Simulation summary

Q: What does DFT-r2SCAN give for TiGaAl4 (Cmc2_1)?
A: The quadrupole coupling size (Ga) is 13.7 MHz and the highest NQR line (Ga) is 7.60 MHz.